Calculated properties

## Sc3PdGa2 (P4/mmm)
PET-MAD-S 1.6 (machine-learned potential) results
remark: without LO-TO splitting
top zone-centre optical mode: 226 1/cm

## AlNbO4 (P2/c), (001) surface, 9.7 Å film
MACE-MPA-0+D3(BJ) (machine-learned potential) results
surface energy γ: 1.44 J/m²

## ScIn3GaN5 (Imm2), aluminum at the indium position (AlIn) (site 1 of 3), 1 in 15
DFT-r2SCAN results
substitution energy: -2.83 eV

## CrPd8 (1 0 0) (I4/mmm), 8.2 Å film
DFT-PBEsol results
remark: not the ground state
average nearest-neighbor distance: 2.663 Å
extent of the slab's atomic coordinates along the surface normal: 6.714 Å
min. internuclear distance: 2.639 Å

## Sr2MgAu (1 1 0) (P4/mmm), 13.4 Å film
TASK results
remark: doubtful
DOS within ~0.2 eV of E_F: 0.872 states/eV per atom

## Ru3Ir2 (P-6m2)
DFT-r2SCAN results
a-axis lattice constant: 2.717 Å
c: 21.56 Å

## YAgSTe (C2/m)
DFT-HSE06 results
computed bandgap: 2.23 eV

## LuBiO4 (0 0 1) (P2_1/c), 7.6 Å film
TASK results
IP: 6.33 eV

## Nb8Ru (1 0 1) (I4/mmm), 9.2 Å film
WC results
remark: doubtful: it includes the strain energy of another functional's geometry
surface energy γ: 2.88 J/m²

## Fe2Co2Al7 (C2/m), nickel at the iron position (NiFe), 1 in 6
DFT-r2SCAN results
DOS within ~0.4 eV of E_F: 0.387 states/eV per atom
DOS spin polarization near E_F: -21.21 %
net μ_spin per cell: 11.06 μ_B
highest spin moment of any atom: 1.956 μ_B

## CaSnO3 (1 1 0) (Cmcm), 9.0 Å film
DFT (LDA) results
remark: doubtful: it includes the strain energy of another functional's geometry
surface energy γ: 1.73 J/m²

## NiGaO3, (001) film, about 9 Å thick ({0001} on the underlying hexagonal axes), with Al for the outermost Ga
DFT-PBEsol results
average nearest-neighbor distance: 1.853 Å
thickness d from the bottommost to the topmost atom: 6.665 Å
substituent–host NN distance in the slab: 1.745 Å

## LiBa2Sr2B3N6 (Fmmm)
DFT-HSE06 results
ρ: 4.280 g/cm³
average nearest-neighbor distance: 1.828 Å
a-axis lattice constant: 7.618 Å
lattice parameter b: 10.49 Å
c: 11.13 Å
mean bond length at the Sr site for 6-fold coordination: 2.684 Å

## MgVO3 (Cmcm), bismuth at the vanadium position (Bi_{V}), 1 in 8
DD-PBE0 results
remark: doubtful
computed widest band gap in the vicinity of the Fermi level: 3.738 eV

## CuPbAsO4 (0 0 1) (P-1), 15.0 Å film
DFT-PBEsol results
surface energy γ: 0.68 J/m²

## Pd20ZnCd3 (I4/mmm)
DFT-r2SCAN results
V/N: 15.4 Å3/atom

## SrMg4Zn (Pmma), neutral magnesium vacancy (VMg) (next to 8 Mg, 2 Sr and 2 Zn), 24-atom cell, from the pure elements
DFT-r2SCAN results
defect formation energy: 0.93 eV

## SrSc2O4 (Cmcm), lutetium at the scandium position (LuSc), 1 in 12
DFT-HSE06 results
a-axis lattice constant: 3.188 Å
lattice parameter b: 10.48 Å
c: 10.62 Å
⟨d_NN⟩ (dopant site, 6-fold coordination): 2.224 Å
change in average atomic volume: 1.118 %

## AlB3N4 (P-43m), gallium at the boron position (GaB), 1 in 12
mBEEF results
substitution energy: 1.73 eV

## BaSrZn2Sn2 (11-20) (P-3m1), 6.9 Å film
optPBE-vdW results
workfunction: 3.71 eV

## LiNbO3-type ZnSnO3 (R3c)
DFT-HSE06 results
V/N: 11.3 Å3/atom

## La8Zn (1 1 0) (I4/mmm), 15.1 Å film
DFT-r2SCAN results
remark: doubtful
DOS within ~0.2 eV of E_F: 1.308 states/eV per atom

## Nb3MoCN2 (1 0 0) (Immm), 4.4 Å film
WC results
remark: doubtful: it includes the strain energy of another functional's geometry
surface energy γ: 1.84 J/m²

## Cu2HfSSe2 (0 0 1) (C2/m), 6.6 Å film
r2SCAN+D3(BJ) results
IP: 4.47 eV

## MgCu2SiSTe3 (Cm)
DFT (LDA) results
harmonic mean of the directional hole effective masses: 0.288 mₑ

## Ta3O7F (0 1 0) (Cmmm), 10.7 Å film
r2SCAN+D3(BJ) results
IP: 5.81 eV

## CaO2 (0 1 0) (C2/c), 5.3 Å film
DFT (LDA) results
remark: doubtful: it includes the strain energy of another functional's geometry
surface energy γ: 1.50 J/m²

## Mg2GeO4 (Cmc21)
N12-SX results
computed bandgap: 5.70 eV
experiment: Mg2GeO4 (spinel, Fd-3m): optical gap 5.1 eV (film, spectroscopic ellipsometry)

## U2MoWN8 (I4/mmm)
r2SCAN+SOC results
E_form: -0.55 eV/atom

## PtAg2Cu3 (11-20) (R3m), 5.4 Å film
DFT-r2SCAN results
computed bandgap: 0.00 eV

## Ca2Zn4Ga3Al (C222), germanium at the gallium position (GeGa) (5-fold site), 1 in 9
HSEsol results
DOS within ~0.4 eV of E_F: 0.267 states/eV per atom

## La2Sn2O7 pyrochlore, niobium at the tin position (NbSn), 1 in 8
vdW-DF2 results
remark: doubtful: the moment doesn't fit the electron count, so bands are partly filled on this k-mesh
net μ_spin per cell: 0.888 μ_B
highest spin moment of any atom: 0.609 μ_B